| Crystal | Space group | Functional | Remark | ΔH_f [eV atom⁻¹] |
|---|---|---|---|---|
| Pt2SiGe2 | R3m | HSE06 hybrid DFT | doubtful: it includes the strain energy of another functional's geometry | 0.05 |
| YCuTe₂ | P-3m1, #164 | r2SCAN meta-GGA | - | -0.98 |
| RuCuP | F-43m, #216 | SCAN | doubtful: it includes the strain energy of another functional's geometry | -0.27 |
| TlSnBi | R3m | r2SCAN meta-GGA | doubtful: it includes the strain energy of another functional's geometry | 0.05 |